Task: estimate the ωB97M-V//ωB97X-D3(BJ) result for gas-phase negative ion formation via e⁻ + SbHF2 → SbF2⁻ + H (remark: not checked against measurements).
Answer: E_th (thermochemical, 0 K) 1.26 eV

Q: What does r²SCAN + T-matrix and Boltzmann transport give for a Cd-for-C substitution in 3C-silicon carbide (300 K, defect conc. 1E20/cm3, q = +1, 3 unpaired e⁻, relaxation-time approx., excl. free-carrier scattering) (remark: this method missed its lab check on dopants that give free carriers; the defect's scattering is probably a little low; leaves out scattering by the defect's spin or reorientation; may not be converged in the phonon mesh)?
A: The phonon frequency f_50 at 50% of the accumulated κ_ph is 4.5 THz and the phonon MFP at 50% thermal conductivity accumulation is 230 nm.

Task: estimate the LAK on r²SCAN geometries result for an In atom (neighbours O at 2.07, 2.09, 2.10 and 2.23 Å; H at 1.95 Å; nearest metal In at 3.11 Å; 1.95 Å from the defect) at interstitial H (charge -1; as H on metal; nearest metals In at 2.0 Å, In at 2.0 Å, Zn at 2.8 Å, In at 2.9 Å and In at 3.8 Å) in amorphous In-Zn-O with In:Zn = 1:1 (remark: such values missed their lab check, which had only other elements; a learned potential made the glass; usually not the lowest form at this charge).
Answer: ¹¹⁵In C_Q -151 MHz and EFG asymmetry parameter η 0.69

Task: estimate the r2SCAN result for Sc3NiC4 (space group Immm) (r2SCAN structure, axes a < b < c).
Answer: ballistic conductance per unit area across the (111) plane 0.310 ×10¹⁵ S/m²

Task: estimate the RPBE//r²SCAN+rVV10 result for the removal of one surface atom as GeF4(g) on initially bare Ge(100), with buckled dimers (p(2×2)), after adsorbing 9.4 F per nm² (1.28 nm² cell) (remark: not checked against measurements; a rebuilt layer, which a real surface needn't reach; an upper bound).
Answer: removal energy at the easiest site found, with any ligands taken from the surface 0.46 eV

Task: estimate the HSE06 ΔSCF on r²SCAN geometries result for an As-for-Si substitution in β-silicon nitride (space group P6_3/m, No. 176) (charge -1, atom: As with 3 N at 1.86 to 1.90 Å, part of the defect) (remark: such values missed their lab check).
Answer: As 3d BE shift referenced to the arsenic-on-silicon defect with charge +1 -2.69 eV

Q: What does ωB97M-V//PBE0-D3(BJ) give for the gas-phase reaction HfCl3(NHtBu) → HfCl3(NH2) + Me2C=CH2 (remark: not checked against measurements)?
A: The ΔH(298 K) of reaction is 74.6 kJ/mol, the Gibbs free energy of reaction at 298 K and 1 bar is 15 kJ/mol, the Gibbs free energy of reaction at 500 K and 1 bar is -27 kJ/mol and the Gibbs free energy of reaction at 700 K and 1 bar is -70 kJ/mol.

Q: What does PBE0-D3(BJ) give for the gas-phase reaction SiH2(CH3)2 → Si(CH3)2 + H2 (remark: the same calculation in ωB97M-V missed its lab check on main-group barriers)?
A: The enthalpy of activation at 298 K for a single step is 262.6 kJ/mol and the S(TS) − S(reactants) at 298 K and 1 bar, single step is 6 J/(mol K).

Task: estimate the PBEsol result for wurtzite GaN with zirconium substituted on 6.25% of cation sites and a compensating cation-vacancy concentration of 2.08% of cation sites (cell relaxed to zero stress, single Ga44Zr3N48 SQS, all units switched together via the layered hexagonal phase) (remark: not checked against measurements).
Answer: polarization switching barrier 360.2 meV per formula unit, energy of the switched state relative to the initial state, with the dopant sites unchanged 2.0 meV per formula unit and spontaneous polarisation along c, taken as half the switched charge 127.6 μC/cm2

Q: What does PBEsol + Boltzmann transport give for D022 HfAl3 (space group I4/mmm, No. 139) (D0_22 structure) (remark: the same calculation in r2SCAN missed its lab check)?
A: The ρ_ph along the a axis at 373 K is 12.5 micro-ohm cm, the electrical resistivity due to phonon scattering at 373 K, current along c is 13.4 micro-ohm cm and the ρ_ph,avg at 373 K (average over directions) is 12.8 micro-ohm cm.

Q: What does r2SCAN give for a Zn atom (bonded to 4 O; 3.36 Å from the defect) at an O vacancy (charge +2; the missing O was bonded to 4 Zn; nearest metals Zn at 2.2 Å, Zn at 2.3 Å, Zn at 2.5 Å, Zn at 2.6 Å and Zn at 2.7 Å) in a-In–Ga–Zn–O with cation ratio In:Ga:Zn = 1:3:6 (remark: such values missed their lab check; a learned potential made the glass)?
A: The QCC C_Q for Zn-67 is 20.9 MHz and the EFG asymmetry parameter η is 0.83.

Q: What does DD-r²SCAN give for interstitial H in zinc-blende InP (space group F-43m) (in its lowest form at each charge)?
A: The lowest of the three principal elastic dipole components, charge +1, Fermi level pinned to the VBM (positive = lattice dilation) is 5.2 eV, the intermediate principal double-force moment of the defect (elastic dipole, positive = expansive), charge +1, Fermi level at the top of the valence band is 5.2 eV and the elastic dipole tensor, max. principal value (q = +1, E_F at VBM, > 0 for expansion) is 8.2 eV.